P diffusion along the coincidence interface of Cu(111) with β-Si3N4(0001), matched at 9:1 surface cells, rotated by 0°, Si3N4 strained by -0.3% and -0.3% by RPBE (remark: the same calculation in r2SCAN missed its lab check; an idealized interface; may depend on the cell's width) → P interstitial(cy) migration barrier along [-101] 1.16 eV, P interstitial(cy) migration barrier along [1-21] 1.16 eV
P diffusion along the coincidence interface of Cu(111) with Ta-terminated WC-type TaN(0001), 4:3 coincidence cell, rotation angle 30°, TaN strained by -0.6% and -0.6% by RPBE (remark: the same calculation in r2SCAN missed its lab check; an idealized interface; may depend on the cell's width) → P interstitial(cy) migration barrier along [-101] 0.86 eV, P interstitial(cy) migration barrier along [1-21] 0.86 eV